DFT results

crystal  system  method  remark  result
BH2OC(CF3)(CHC(CF3)(O)) adsorbed on Rh(111)  -  optB88-vdW//rev-vdW-DF2  the same calculation in rev-vdW-DF2 missed its lab check; a bond is so stretched that an adsorbate may be little more than its pieces; some starts fell apart, so it may be short-lived  adsorption energy (negative if bound) -2.27 eV; formation energy (against BH3(g), H2O(g), CH4(g), HF(g) and H2(g)) 5.71 eV
FeCp2 adsorbed on α-cristobalite SiO2(101) with 4.9 single silanols per nm²  coverage 0.61 per nm², intact  r2SCAN+rVV10  this method missed its lab check  adsorption energy (negative if bound) -0.70 eV
SiF2 adsorbed on clean Si(100)-(2×2), primitive cell, buckled dimers  molecular adsorbate, areal density 0.85 nm⁻²  r2SCAN+rVV10  this method missed its lab check  adsorption energy (negative if bound) -2.46 eV
adsorbed AlCl3 on fluorinated monoclinic-phase ZrO2(001) with a bridging F density of 7.5 nm⁻²  molecular adsorbate, areal density 0.93 nm⁻²  rev-vdW-DF2//r2SCAN+rVV10  not checked against measurements; counts from the monomer, though the vapour can be largely dimers  adsorption energy (negative if bound) -1.94 eV
1,3-cyclohexadiene adsorbed on hydroxylated α-Al2O3(0001), with 15.3 bridging OH per nm²  molecular adsorbate, areal density 0.73 nm⁻²  RPBE-D3//r2SCAN+rVV10  not checked against measurements  adsorption energy (negative if bound) -0.64 eV
N2O adsorbate on OH/NH-terminated β-Si3N4(0001) (6.0 OH nm⁻², 6.0 NH nm⁻²)  molecular adsorbate, areal density 0.67 nm⁻²  r2SCAN+rVV10  not checked against measurements; the surface is metastable, as it has a lower form  adsorption energy (negative if bound) -0.28 eV
MeSH adsorbed on fluorinated monoclinic HfO2(-111), with 18.3 F per nm²  molecular adsorbate, areal density 0.76 nm⁻²  r2SCAN+rVV10  not checked against measurements; the surface is metastable, as it has a lower form; a bond of the surface opens  adsorption energy (negative if bound) -0.91 eV
MeOH adsorbed on bare cubic TaN(100), distorted  molecular adsorbate, areal density 0.65 nm⁻²  vdW-DF2  the same calculation in r2SCAN+rVV10 missed its lab check; the thin slab distorts; the surface is metastable, as it has a lower form  adsorption energy (negative if bound) -1.00 eV
XeF2 on hydroxylated anatase TiO2(001) with 4.7 terminal OH per nm²  molecular adsorbate, areal density 0.78 nm⁻²  rev-vdW-DF2//r2SCAN+rVV10  not checked against measurements; the real surface's reconstruction is left out; at best metastable, as a reacted form is lower in r2SCAN+rVV10  adsorption energy (negative if bound) -0.42 eV
NH3(ads) on clean Mo(110)  molecular adsorbate, areal density 0.89 nm⁻²  r2SCAN+rVV10  this method missed its lab check  adsorption energy (negative if bound) -1.22 eV
HfCp(NMe2)3 adsorbed on a free monolayer of WSe2  coverage 0.66 per nm², intact  rev-vdW-DF2//r2SCAN+rVV10  not checked against measurements  adsorption energy (negative if bound) -0.67 eV